GGA-PBEsol predicts that Li8Ag4BiSb3 (space group P-43m) has a highest zone-centre vibration of the computed cell of 324.2 cm⁻¹.
r2SCAN meta-GGA gives SnGeO4 (space group Cmmm) a highest zone-centre vibration of the computed cell of 808.2 cm⁻¹.